First-principles data

Q: What does WC give for the Ru-Mn-Al compound RuMn2Al3 in P4/mmm, No. 123?
A: The near-Fermi-level density of states (DOS, window half-width ≈ 0.2 eV) is 0.719 states/eV per atom, the degree of spin polarisation around EF is -63.50 %, the largest local spin magnetic moment μ_spin is 1.977 μ_B, the magnetocrystalline anisotropy energy (MAE, easy axis positive) is 0.057 meV atom⁻¹, the magnetocrystalline anisotropy constant K (K > 0 for an easy axis) is 0.708 MJ/m³ and the mL (most magnetic element) is 0.060 μ_B.

Task: estimate the DFT-LDA result for MoSi4C5 in R3m, No. 160 (+0.5% biaxial strain in the (0001) plane).
Answer: calculated band gap 0.00 eV

Q: What does r²SCAN give for Hf5Cd4Al in P4/mmm (+1.5% biaxial strain in the (001) plane)?
A: The lattice strain perpendicular to the (001) planes is -2.051 %.

Task: estimate the GGA-PBEsol result for ordered YGa0.5Al0.5N2 in C2/m, No. 12 (-0.5% uniaxial strain along [010]) (remark: doubtful).
Answer: electron band mass 0.36 m0

Task: estimate the GGA-PBEsol result for ordered Hg0.25Zn0.75Se in I-42m, No. 121.
Answer: mh* (harmonic average over directions) 0.135 m0, isotropic shear modulus μ (Hill approximation) 24.14 GPa, VRH Young's modulus 64.02 GPa, elastic stiffness coefficient c11 80.86 GPa and elastic stiffness coefficient c12 51.61 GPa

Task: estimate the r2SCAN+rVV10 result for V3B4 in Immm (-1.5% uniaxial strain along [001]).
Answer: calculated band gap 0.00 eV

Task: estimate the DFT-LDA result for HgCu2SbS4 in I-42m, No. 121.
Answer: near-Fermi-level density of states (DOS, window half-width ≈ 0.2 eV) 0.409 states/eV per atom

Q: What does PET-OMat-S (machine-learned potential) give for the Hf-Ni-Ag compound Hf8NiAg3 in P4/mmm, No. 123 (remark: without LO-TO splitting)?
A: The highest Γ-point phonon frequency is 162 cm^-1.

Q: What does GFN1-xTB (tight binding) give for the tungsten molybdenum selenide W2MoSe6 in P-6m2, No. 187 (-1.5% biaxial strain in the (0001) plane) (remark: doubtful: it relaxed to a cell whose proportions differ from the given one's by over 8%)?
A: The V/N is 19.2 Å3/atom.

Q: What does SevenNet-l3i5 (machine-learned potential) give for the yttrium nickel indium silicide Y2Ni4InSi3 in P-4m2, No. 115?
A: The V/N is 15.9 Å3/atom.

Task: estimate the r²SCAN result for the tantalum carbide Ta2C in I4/mcm, No. 140 (on the lattice of Ta2B).
Answer: near-Fermi-level density of states (DOS, window half-width ≈ 0.2 eV) 0.445 states/eV per atom

Q: What does GGA-PBEsol give for Ta2MoPd9 in P4/mmm (+1.2% biaxial strain in the (001) plane)?
A: The V/N is 15.1 Å3/atom.